compound; system; functional; remark; most stable coverage by energy per molecule (among 2.55, 3.4 and 5.1) [molecules/nm²]
clean RuO2(110); ordered monolayer of the carboxylic acid C7H6O2 (R-COOH → RCOO* + H*, R = phenyl, H* on a surface anion); rev-vdW-DF2; "this kind of calculation missed its lab check; r2SCAN+rVV10's magnetism here may be an artefact; at one density or more, not every molecule is bonded to the surface; at one density or more, protons moved, so the layer isn't quite the equation's product; at one density or more, without spin, though the layer may be magnetic"; 2.55